| Formula | Symmetry | System | Theory | Remark | Result |
|---|---|---|---|---|---|
| AlB2-type ScB2 | P6/mmm | Na substituting for Sc, 1 in 8 | optB88-vdW | doubtful: it includes the strain energy of another functional's geometry | substitutional energy 3.97 eV |
| Sc4AgCu2Zn | R-3m | neutral Ag vacancy, 32-atom cell | r²SCAN | - | average outward displacement of the defect's nearest neighbors -0.093 Å; greatest distance moved by any host atom 0.100 Å |
| scheelite-type SrMoO4 | - | Ta_Mo center, 1 of 4 replaced | DD-r2SCANH | - | net spin magnetization integrated over the cell 1 μB |
| tetragonal Pt2AuCu9 intermetallic | No. 123 | Pt_Cu^{0} center (site 4 of 4), 48-site supercell | r²SCAN | - | average outward displacement of the defect's nearest neighbors 0.039 Å; greatest distance moved by any host atom 0.090 Å |
| orthorhombic La4SbSe2S | No. 74 | - | PET-OMat-S (machine-learned potential) | - | lowest optical phonon frequency at Γ (imaginary shown as negative) 58.47 cm-1 |
| MgCuZn2Se4 | I-42m | (100) surface, 5.6 Å film | r²SCAN | - | work function φ 4.02 eV |
| tetragonal ytterbium iron germanide (YbFe2Ge2) | No. 139 | (100)-oriented surface, 5.8-Å-thick slab | PBEsol | - | γ_surf 1.77 J m⁻² |
| MgLa2ZrO6 | P21/c | (010) surface, 11.5 Å film | TM | - | electron affinity χ 2.36 eV |
| Hf3GaC2 | P63/mmc | neutral Ga-on-Hf antisite (6-fold site), 36-atom cell | r²SCAN | - | average outward displacement of the defect's nearest neighbors 0.009 Å; greatest distance moved by any host atom 0.044 Å |
| Cr4GeSe8 | R-3m | Pb substituting for Cr (site 2 of 2), 1 in 8 | PBEsol+DMFT | - | largest lasting magnetic moment of any d shell in the paramagnetic regime 3.440 μB; maximum instantaneous local moment of a d shell 3.642 μB |
| hexagonal Ti4C2PSe | No. 187 | P_Se^{0} center, 32-site supercell | PBEsol | - | N(E) within ~0.4 eV of E_F 0.460 states/eV per atom |
| rhombohedral potassium iridium sulfide (KIrS2) | No. 166 | (11-20)-oriented surface, 5.6-Å-thick slab | r2SCAN+D3(BJ) | - | γ_surf 1.17 J m⁻² |
| orthorhombic iron cobalt boride (Fe7CoB4) | No. 38 | Cr_Fe center (site 2 of 5), 1 of 21 replaced | r²SCAN | - | length of lattice vector a 7.191 Å; lattice parameter b 4.220 Å; lattice parameter c 7.189 Å; mean dopant-site bond length (CN = 15) 2.493 Å; relative change in volume per atom 0.190 % |
| La3NiSi3 | Imm2 | (010) surface, 6.5 Å film | EV93 | - | N(E) within ~0.2 eV of E_F 1.219 states/eV per atom |
| rhombohedral hafnium manganese germanide (Hf2Mn3Ge) | No. 166 | V_Hf^{0} center, vs. pure elements, 24 atoms/cell | TM | doubtful: it includes the strain energy of another functional's geometry | defect formation enthalpy ΔH_f 4.20 eV |
| cubic TiFe4Zn intermetallic | No. 216 | V_Fe^{0} center, vs. pure elements, 24 atoms/cell | PET-OMat-S (machine-learned potential) | - | defect formation enthalpy ΔH_f 1.84 eV |